Calculated properties

Compound, Symmetry, Case, Functional, Remark, Result
Zr6RuSi2, P-62m, -, DFT (PBEsol), -, average volume per atom 19.1 Å3/atom
SrZn2P2, "I4/mmm, #139", "Cu_Zn, 1 in 10", DFT-LDA, doubtful: it includes the strain energy of another functional's geometry, energy of substitution 0.25 eV
TiV2WN2, "Imm2, #44", "(100) slab, 3.9 Å film", DFT (PBEsol), -, work function Φ 3.50 eV
ZrSeTe, -, sheet, HSE12, doubtful, electron affinity χ 4.63 eV